- Si₂As₃PO₁₄ (No. 1): DFT (PBEsol) ΔHf -1.77 eV per atom